Simulation summary

Q: What does HSE06 (relaxed in HSE06) give for oxygen vacancy in amorphous Ga–Zn–O (Ga:Zn = 5:1) (model 8 (174 atoms/cell)) (remark: a learned potential made the glass; not checked against measurements)?
A: The long-range migration barrier from the deepest site (charge +2) is 1.82 eV.

Q: What does r2SCAN ΔSCF on r2SCAN+rVV10 geometries give for a C atom (bonded to O and S) of intact adsorbed COS on bare Rh(111) slab (θ = 1.01 nm⁻²) (remark: not checked against measurements; at best metastable, as a reacted form is lower)?
A: The core-level C 1s binding-energy shift (relative to C bonded to O and S in gaseous COS, after adding the adsorbate-free surface's work function) is -3.56 eV, the initial-state part of the C 1s shift (relative to C bonded to O and S in gaseous COS, after adding the adsorbate-free surface's work function) is 0.88 eV and the final-state (screening) part of the C 1s shift (relative to C bonded to O and S in gaseous COS, after adding the adsorbate-free surface's work function) is -4.44 eV.

Task: estimate the PBE0-D3(BJ) result for the gas-phase reaction MoH6 + NH3 → MoH5(NH2) + H2 (remark: not checked against measurements; the reactants first form a complex; the barrier from the reactants' complex may be much higher).
Answer: activation enthalpy at 298 K (one step, from separated reactants) -29.1 kJ/mol and activation entropy at 298 K and 1 bar (one step, from separated reactants) -132 J/(mol K)

Q: What does ωB97M-V/SMD//B3LYP-D4 give for the splitting of the germanium model compound GeH2(GeH3)-GeH3 at the Ge-Ge bond by the H2F3⁻ anion in water (direct reaction in 1 M etchant without forming an adduct, 3 extra explicit solvent waters) (remark: this method missed its lab check)?
A: The Gibbs energy of the reactant complex relative to the separated reactants (25 °C) is 29.2 kJ/mol, the Gibbs energy of the transition state relative to the separated reactants (Ge-F forms, Ge-Ge breaks and 3 H transfers, 25 °C) is 147.8 kJ/mol and the Gibbs energy of the product complex relative to the separated reactants (25 °C) is 33.2 kJ/mol.

Task: estimate the harmonic transition-state theory on rev-vdW-DF2 result for C2H5(ads) → CH3(ads) + CH2(ads) on mixed-terminated (Ni/Si) NiSi(111) (remark: this method missed its lab check on barriers).
Answer: log10 of the forward rate constant in s⁻¹ (200 °C) -10.7, log10 of the forward rate constant in s⁻¹ (300 °C) -6.6, log10 of the forward rate constant in s⁻¹ (400 °C) -3.8 and log10 of the backward rate constant in s⁻¹ (300 °C, per site at unit coverages) -10.0

Task: estimate the HSE06 result for a regular Si-O bond near the interface of nitrided SiO2 on Si(001) (0.9 Å into the amorphous SiO2 from interface 1, total charge 0, reaction: among the atoms of Si-O + H2, a step that breaks H-H and forms Si-H and O-H) (remark: one path at one site in one model; not checked against measurements).
Answer: reaction energy (final less initial state) 2.29 eV

Task: estimate the HSE06 result for interstitial H in amorphous Ga-Zn oxide (Ga:Zn = 2:1) (mean over 8 sites with 1 Ga + 2 Zn around the hydroxyl's O) (remark: a learned potential made the glass; not checked against measurements).
Answer: lowest single-hop barrier (charge +1, the proton moves to another O) 0.53 eV

Q: What does r²SCAN give for the fluorine-on-oxygen substitutional defect in InGaZnO4 (amorphous, 270 K/ps cooling) (on the oxygen site formerly bound to gallium at 1.90 Å, zinc at 1.98 and 2.05 Å and indium at 2.19 Å) (remark: a learned potential made the glass; not checked against measurements; one site in one model; in a larger cell the conduction band may take its electrons; includes a lasting rearrangement of the glass)?
A: The transition level below conduction band (+1/-1) is -0.86 eV.

Task: estimate the r²SCAN result for the B_Al–v_N complex in wurtzite AlN (P63mc, hexagonal) (charge +3, atom: N with 1 B at 1.53 Å and 3 Al at 1.97 to 1.98 Å, 1.5 Å from the defect).
Answer: Bader charge of N (ground state) -2.34 e and change in the Bader charge of N (from the perfect crystal) 0.06 e

Q: What does RPBE//r2SCAN+rVV10 give for the reaction Ir* + Hhfac(g) → Ir(hfac)(g) + 0.5 H2(g) at the added Ir atom (originally bonded to 3 Ir) on Ir(111) with an adatom (1.59 nm² cell) (remark: not checked against measurements; its electronic state is in doubt)?
A: The overall reaction energy per atom removed is 3.01 eV.

Task: estimate the PBEsol result for the antipolar Pbca polymorph of Hf0.5Zr0.5O2 containing 3.12% aluminum in its cation sublattice and 1.56% fluorine in its anion sublattice (cell and ions relaxed to zero stress, single Zr16Hf15AlO63F SQS cell) (remark: not checked against measurements).
Answer: shortest edge of the pseudocubic cell 5.000 Å, middle edge of the pseudocubic cell 5.053 Å and longest edge of the pseudocubic cell 5.225 Å

Q: What does rev-vdW-DF2 give for atomic fluorine adsorbed on the Al–Ni-terminated (110) surface of NiAl (1.4 fluorine atoms per square nanometre, energetically most favourable site) (remark: this method missed its lab check on pure metals; has an imaginary mode, so a lower structure may lie near)?
A: The adsorption energy (F taken from gaseous HF minus ½ H2, negative if exothermic) is -1.03 eV.

Q: What does r²SCAN give for an In atom (with a share of the trapped electrons; neighbours O at 2.08, 2.31, 2.38 and 2.38 Å; nearest metal Zn at 2.53 Å; 2.63 Å from the defect) at an O vacancy (charge 0; the missing O was bonded to 2 In and 2 Zn; nearest metals Zn at 1.7 Å, In at 2.2 Å, In at 2.6 Å, Zn at 3.0 Å and Ga at 3.1 Å) in amorphous indium gallium zinc oxide with an atomic ratio of In:Ga:Zn = 1:1:2 (remark: such values missed their lab check, which had only other elements; a learned potential made the glass)?
A: The quadrupole coupling C_Q of ¹¹⁵In is -429 MHz and the field-gradient asymmetry η is 0.26.

Q: What does LC-ωPBE-D3(BJ)/SMD//B3LYP-D4 with no outer waters and a literature proton hydration energy give for the aqueous half-reaction [Cu(CH3O3S)(H2O)5]⁺ + e⁻ ⇌ [Cu(CH3O3S)(H2O)3] + 2 H2O (ligand, in any protonation state: methanesulfonate) (remark: the same calculation in ωB97M-V/SMD missed its lab check; the method's mean absolute error on like measurements is 0.44 V)?
A: The standard reduction potential vs SHE is 0.66 V.

Q: What does transition-state theory on optB88-vdW//r2SCAN+rVV10 give for tetrakis(dimethylamido)hafnium adsorbed on a full inhibitor layer of methanesulfonic acid (bound by MeSO3H → CH3SO3* + ½ H2; 6.1 per nm²), less one molecule per cell, on W(110) (clean surface) (1.48 nm² supercell, gas pressure 10 Pa) (remark: not checked against measurements; its electronic state is in doubt; with estimated vibrations)?
A: The log10 of the equilibrium fractional coverage by the intact molecule, ignoring reactions (250 °C) is -6.8.

Q: What does r2SCAN with a full core hole give for an O atom (neighbours Ga at 1.88 Å (which has 4 O), In at 2.22 Å (6 O), Zn at 2.28 Å (5 O), In at 2.35 Å (6 O)) in amorphous In-Ga-Zn oxide (In:Ga:Zn = 4:1:1) (defect-free, quenched sample 3, 1 eV broadening, energy scale calibrated to ZnO's measured peak) (remark: such values missed their lab check; a learned potential made the glass)?
A: The onset of the O K-edge absorption (where the cross-section reaches 0.25 Mb) is 531.77 eV, the centroid of the O K-edge absorption (over 528 to 548 eV) is 537.84 eV, the peak energy of the O K-edge absorption (1st of 3 peaks) is 533.9 eV, the peak energy of the O K-edge absorption (2nd of 3 peaks) is 537.0 eV and the peak energy of the O K-edge absorption (3rd of 3 peaks) is 542.3 eV.

Task: estimate the HSE06 result for a-InGaZnO (In:Ga:Zn = 2:3:1) with one O atom replaced by F (O site originally coordinated by two Ga at 1.87 and 1.93 Å and one In at 2.18 Å) (remark: a learned potential made the glass; not checked against measurements; one site in one model).
Answer: transition level below conduction band (+1/-1) -1.30 eV

Task: estimate the a collision-limit estimate on CCSD(T)//PBE0-D3(BJ) result for the gas-phase reaction GaMe2(OSiMe3) → GaMe2 + OSiMe3 (remark: not checked against measurements).
Answer: log10 of an upper bound on the high-pressure rate constant in s⁻¹ (200 °C) -34.8, log10 of an upper bound on the high-pressure rate constant in s⁻¹ (300 °C) -25.4 and log10 of an upper bound on the high-pressure rate constant in s⁻¹ (400 °C) -18.8

Q: What does LAK on r2SCAN geometries give for an In atom (bonded to 5 O; 3.28 Å from the defect) at interstitial H (charge -1; as H on metal; nearest metals In at 1.9 Å, In at 1.9 Å, Zn at 2.7 Å, In at 3.2 Å and In at 3.3 Å) in amorphous indium gallium zinc oxide with an atomic ratio of In:Ga:Zn = 3:2:1 (remark: such values missed their lab check, which had only other elements; a learned potential made the glass; usually not the lowest form at this charge)?
A: The quadrupole coupling C_Q of ¹¹⁵In is -99 MHz.

Q: What does r2SCAN on r2SCAN+rVV10 geometries give for an N atom (in C6H18HfN3; bonded to 2 C and Hf; one of 2 alike) of the adsorbed product of the step Hf(NMe2)4 → Hf(NMe2)3* + NMe2* on bare hexagonal La2O3(0001) (coverage 0.83 per nm²) (remark: the product may have lower forms; a little less sure, as it converged slowly)?
A: The Bader charge of N (with the core hole, counting its charge) is -1.20 e and the adsorbate's gain of Bader electrons with the core hole (which overstates the charge transfer) is 0.19.

Task: estimate the r2SCAN-D4//ωB97X-D3(BJ) result for the gas-phase ion-pair formation e⁻ + LaCl3(NHMe2) → LaCl2(NHMe2)⁺ + Cl⁻ + e⁻ (remark: not checked against measurements).
Answer: thermochemical threshold energy at 0 K 7.03 eV

Task: estimate the PBEsol ΔSCF on r2SCAN+rVV10 geometries result for an O atom (in C4H8O; bonded to C, and to Si of the surface) of reacted butanal (inserted into a surface Si-N bond) on a-Si3N4 with 4.3 NH2/nm² and 4.3 NH/nm² (θ = 0.86 nm⁻²) (remark: its lab check passed, but had no case like this; one small patch, and a learned potential made the glass; the surface is metastable, as it has a lower form; other products may be lower).
Answer: core-level O 1s binding energy (from the vacuum level of the adsorbate-free surface, calibrated to one measured line) 535.40 eV

Task: estimate the r²SCAN result for Ti_Zn in B4 ZnO (ground-state configuration in each charge state) (remark: not checked against measurements).
Answer: lowest principal value of the elastic dipole (positive if it expands the crystal) (charge +2, Fermi level at the valence band top) 6.1 eV, middle principal value of the elastic dipole (positive if it expands the crystal) (charge +2, Fermi level at the valence band top) 8.7 eV and highest principal value of the elastic dipole (positive if it expands the crystal) (charge +2, Fermi level at the valence band top) 8.7 eV

Task: estimate the HSE06 result for the v_Ga–H_i complex in ZB GaAs (charge -1, spin 1/2, about Cs symmetry, nucleus: Ga with 4 As at 2.46 to 2.49 Å, 2.47 Å from the atom with the most spin, mean of 2 alike) (remark: probably depends on the cell's size).
Answer: net spin on the atom (in its Voronoi cell) 0.031 electrons, net s spin on the atom (in its PAW sphere) 0.001 electrons, net p spin on the atom (in its PAW sphere) 0.021 electrons and net d spin on the atom (in its PAW sphere) 0.006 electrons

Task: estimate the RPBE//rev-vdW-DF2 result for CH3C(C)(CH3)NH2 adsorbed on the Ni (111) facet (remark: the same calculation in rev-vdW-DF2 missed its lab check).
Answer: formation energy (against CH4(g), NH3(g) and H2(g)) 4.48 eV

Q: What does B2GP-PLYP-D3(BJ)//ωB97X-D3(BJ) give for the dissociative attachment of a free electron to TaH2F (gas phase, products TaH2⁻ and F) (remark: not checked against measurements; a ground state's spin is unsure; spin-contaminated)?
A: The thermochemical threshold energy at 0 K is 6.10 eV.

Task: estimate the DD-PBE0 on HSE06 geometries result for the Al_Sn–v_O complex in rutile SnO2 (P42/mnm, tetragonal) (charge +2, spin 1/2, about Cs symmetry, nucleus: Al with 5 O at 1.79 to 2.03 Å, part of the defect, 2.03 Å from the atom with the most spin).
Answer: quadrupole coupling eQVzz/h of ²⁷Al 9.65 MHz and net spin on the atom (in its Voronoi cell) -0.010 electrons

Q: What does optB88-vdW//rev-vdW-DF2 give for Si-terminated PtSi(011) slab (axes b < a < c) carrying adsorbed SiF2I2 (remark: the same calculation in rev-vdW-DF2 missed its lab check on binding energies)?
A: The harmonic free energy of adsorption at 10 Pa (200 °C) is 0.71 eV, the harmonic free energy of adsorption at 10 Pa (300 °C) is 0.97 eV and the harmonic free energy of adsorption at 10 Pa (400 °C) is 1.23 eV.

Q: What does LAK on r2SCAN geometries give for a Zn atom (bonded to 4 O; 2.48 Å from the defect) at interstitial H (charge -1; as H on metal; nearest metals Zn at 1.7 Å, Zn at 1.8 Å, Zn at 2.5 Å, Zn at 2.6 Å and Zn at 3.0 Å) in amorphous In-Zn-O with In:Zn = 1:3 (remark: such values missed their lab check; a learned potential made the glass; usually not the lowest form at this charge; includes a lasting rearrangement of the glass)?
A: The quadrupole coupling C_Q of ⁶⁷Zn is 21.5 MHz.

Task: estimate the r2SCAN+rVV10 result for the reaction HF(g) → HF(surface, split or whole) on hydroxylated monoclinic HfO2(-111) at 2.3 terminal and 2.3 bridging OH per 100 Å², after adsorbing 6.1 HF per 100 Å² (simulation cell with a 1.31 nm² cross-section parallel to the surface) (remark: not checked against measurements; a rebuilt layer, which a real surface needn't reach).
Answer: mean reaction energy (from zero up to this coverage) -1.67 eV and mean reaction energy (from 4.6 per nm² up to this coverage) -1.15 eV

Q: What does RPBE//rev-vdW-DF2 give for the surface reaction CH3CH(CH3)OH(ads) → CH3C(CH3)OH(ads) + H(ads) on Ru(0001) precovered with 1.9 ethylcyclopentadienyl groups per nm² (1.59 nm² of surface per periodic cell) (remark: the clean surface's cell may differ in width)?
A: The energy of the transition state less that on the clean surface, both relative to the gas is 0.62 eV.

Q: What does r2SCAN+rVV10 give for the reaction Hf(NMe2)4 → C8H23HfN4* + H* (by C-H scission, on the surface's metal atoms; Hf(NMe2)4 = tetrakis(dimethylamido)hafnium) on O-precovered Mo(110) (θ = 0.5 ML, threefold hollows, 2×1 structure) (cell footprint 1.12 nm²) (remark: crowded by its periodic images; other bonds change too)?
A: The Bader charge of the reacting C atom at the transition state is 0.26 e and the Bader charge of the reacting H atom at the transition state is -0.27 e.